At the PBEsol+D3(BJ) level, Cd3 S1 Te2 (No. 44) (remark: without LO-TO splitting) shows a highest-frequency Γ mode without LO–TO splitting of 286 cm^-1.
According to DFT-HSE06, Ag1 Al1 Si1 Te4 (No. 82) has a calculated minimum direct band gap of 2.416 eV.
According to MACE-MPA-0 (machine-learned potential), Cu6 In1 Rh3 Sn2 (No. 12) has an isotropic shear modulus μ (Hill approximation) of 56.68 GPa, a modulus of elasticity (Hill average) of 150.7 GPa, a highest phonon frequency at q = 0 for the cell used in the calculation of 211.0 cm^-1, a mixing energy relative to RhCu2In and RhCu2Sn in the P4/mmm structure of -5.339 meV atom⁻¹, a polycrystalline Poisson's ratio ν (Hill average) of 0.329 and a polycrystalline longitudinal sound velocity of 4.747 km/s.
At the DFT-PBEsol level, Be2 Mg1 S4 Zn1 (No. 111) (+2% biaxial strain in the (001) plane) shows an atomic volume of 17.6 A^3/atom.